With HSE, we obtain for Pt2IrTeSe5 (Pm) (temperature: 300) a HSE06 BTE lattice thermal conductivity κL in the best-conducting direction at 300 K of 46.11 W/m·K, an isotropic average of κl at 300 K in the absence of isotopic disorder (HSE06 Boltzmann transport calculation) of 23.70 W/m·K, a relative weight of the four-phonon channel in the scattering of phonons that carry heat, from HSE06-based Boltzmann transport at 300 K of 5.3 %, a MFP below which phonons contribute 50% of κ_lat at 300 K (HSE06, BTE) of 132.5 nm, an a-axis lattice thermal conductivity at 300 K (BTE, HSE06) of 18.09 W/m·K and a phononic thermal conductivity κph parallel to the crystallographic b axis at 300 K from the BTE at the HSE06 level of 46.11 W/m·K.

With HSE, we obtain for ζ-V2O5 (temperature: 300) a HSE06 BTE lattice thermal conductivity κL in the best-conducting direction at 300 K of 6.38 W/m·K, an isotropic average of κl at 300 K in the absence of isotopic disorder (HSE06 Boltzmann transport calculation) of 4.01 W/m·K, a relative weight of the four-phonon channel in the scattering of phonons that carry heat, from HSE06-based Boltzmann transport at 300 K of 15.1 %, a MFP below which phonons contribute 50% of κ_lat at 300 K (HSE06, BTE) of 23.1 nm, an a-axis lattice thermal conductivity at 300 K (BTE, HSE06) of 2.47 W/m·K and a phononic thermal conductivity κph parallel to the crystallographic b axis at 300 K from the BTE at the HSE06 level of 6.38 W/m·K. In experiments on V2O5 (Pmmn), the thermal conductivity is 4.4 W/(m K) (298 K).